1. bare Ta(110), surface Ta atom (bonded to 10 Ta, and to 2 Si of the adsorbate; 0.1 Å below the adsorbate-free surface's top heavy atom) beside reacted Si2Cl6 (split into ClSi (on Ta), 5 × Cl (on Ta) and Si (on Ta)), coverage 0.81 per nm²: r2SCAN on r2SCAN+rVV10 geometries (remark: other products may be lower) Bader charge of Ta (ground state) 0.20 e, Bader charge of Ta (with the core hole, counting its charge) -0.68 e
2. ZrSiO4 (space group I41/amd), Mo on Zr's site: r2SCAN with HSE06 band edges (remark: a further charge may be stable) highest stable charge 2 e, lowest stable charge -1 e
3. bare Al(111), ordered monolayer of the phosphonic acid C7H9O3P (R-PO(OH)2 → RPO3H* + ½ H2, R = benzyl), 4.15 molecules per nm², 2 per cell: rev-vdW-DF2 mean number of bonds to the surface 2 per molecule, mean bond length from the molecule's O to the surface's Al 1.95 Å
4. tantalum disilicide (space group P6₂22), N trapped at a vacancy of Ta, N neighboring 4 Si, incl. Ta vacancy formation, μ_N from N₂(g), μ_Ta from pure Ta: r2SCAN+rVV10 on rescaled r2SCAN geometries (remark: not checked against measurements) solution energy (without zero-point energy) 4.11 eV, solution energy (with zero-point energy from r2SCAN) 4.13 eV